Simulation summary

According to r2SCAN meta-GGA, RhSrGe3 [I4mm] has a worst-axis ρ0λ of 22.3 ×10⁻¹⁶ Ω m². At the r2SCAN meta-GGA level, MgPdAu4 [C2/m] shows a worst-axis ρ0λ of 12.3 ×10⁻¹⁶ Ω m². According to r²SCAN+rVV10, HgBiAs [Cmcm] has a worst-axis ρ0λ of 41.0 ×10⁻¹⁶ Ω m². At the r2SCAN meta-GGA level, SnLa3Si [Cmmm] shows a worst-axis ρ0λ of 48.3 ×10⁻¹⁶ Ω m².